First-principles data

Compound; Symmetry; Case; Theory; Remark; Result
Cu2K2Te5; Cmcm, orthorhombic; -; PET-MAD corrected by r2SCAN+rVV10, by classical dynamics; an upper limit; log Cu tracer diffusivity (or upper bound) in the defect-free crystal at 600 K -8.39 log₁₀ of cm²/s
Cu9Se6Tl2; P2_1/m, monoclinic; element: Cu, temperature: 600, vacancies: 0; PET-MAD corrected by r2SCAN, by classical dynamics; -; "log Cu tracer diffusivity (or upper bound) in the defect-free crystal at 600 K -6.04 log₁₀ of cm²/s; Cu diffusion activation energy Ea (pristine crystal, MD with a DFT-corrected MLIP) 0.40 eV"